Simulation summary

| compound | space group | theory | bulk modulus B0 [GPa] |
|---|---|---|---|
| Ru2O5 | C2/c, monoclinic | r2SCAN+rVV10 | 177 |